Computed values

crystal	symmetry	theory	ratio of coherence conductivity κc to total lattice thermal conductivity κL at 300 K (BTE with the r2SCAN functional) [%]	ratio of κL in the most conductive direction to that in the least conductive at 300 K (Boltzmann transport, r²SCAN)	smallest eigenvalue of the κL tensor at 300 K (r2SCAN-BTE) [W m⁻¹ K⁻¹]	average frequency-normalised phonon linewidth at 300 K (Boltzmann transport, r2SCAN) [%]	average lattice thermal conductivity at 300 K (r2SCAN) [W m⁻¹ K⁻¹]
GeSi2O6	C2/c	Boltzmann equation in r2SCAN	11.64	1.62	2.93	2.67	4.01